monoclinic Ag2S2SeTe (Cc) by HSEsol → formation energy from the elements -0.1 eV per atom